Simulation summary

- MnGeO₂ (Cmc2₁, orthorhombic), -2% (010) biaxial strain: SCAN+rVV10 net spin moment 0.0 μB/atom